Crystal & Case & Method & Remark & Result \\
\hline
water attack on the SiN_x model cluster Si(NH2)2F-NHSiH3 in the aqueous phase with rupture of the Si–N bond & associative reaction in pure water with 3 more waters included explicitly & ωB97M-V/SMD//B3LYP-D4 & this method missed its lab check; the vibrations don't confirm a saddle & relative electronic energy of the Si–N bond-breaking transition state TS5 (separated reactants as zero) -35.1 kJ/mol \\
amorphous In-Ga-Zn oxide (In:Ga:Zn = 2:2:1) & O atom (bonded to 2 In and 1 Ga at 1.85 to 2.19 Å), defect-free, quenched sample 2 & LAK on r²SCAN geometries & such values missed their lab check; a learned potential made the glass & ¹⁷O NMR quadrupolar coupling parameter C_Q 2.90 MHz \\